Formula  Space group  Theory  Volume per atom [Å³ per atom]
trigonal Li₃Lu₂ScTe₆  P3̄1m  r2SCAN meta-GGA  27.2
monoclinic AlSeF  C2/m  r2SCAN+D3(BJ)  19.2
monoclinic InGa₂Al₂As₅  Cm  DFT (PBEsol)  23.7
orthorhombic BaCdAu₂Zn  F222  HSE06 hybrid DFT  25.0